Simulation summary

compound & symmetry & experimental value & theory & result \\
\hline
rhombohedral Zr2Ir3Al & No. 166 & - & r²SCAN & ρ 13.15 g cm⁻³; decomposition energy (negative if stable) 35 meV atom⁻¹; cohesive energy 7.02 eV per atom; DOS at E_F 0.56 per eV per atom \\
hexagonal Ti3B2S2 & No. 187 & - & PBE & ρ 4.54 g cm⁻³; decomposition energy (negative if stable) 26 meV atom⁻¹; cohesive energy 6.21 eV per atom; DOS at E_F 0.17 per eV per atom \\
rhombohedral PtBr2 & No. 166 & PtBr2 (phase not stated): density 6.65 g/cm³ (298 K), cohesive energy 2.96 eV per atom (heats of formation) & r2SCAN+rVV10 & ρ 7.78 g cm⁻³; cohesive energy 3.06 eV per atom \\
orthorhombic MnZn3 & No. 21 & - & PBE & ρ 6.97 g cm⁻³; decomposition energy (negative if stable) 177 meV atom⁻¹; cohesive energy 1.65 eV per atom; DOS at E_F 0.53 per eV per atom \\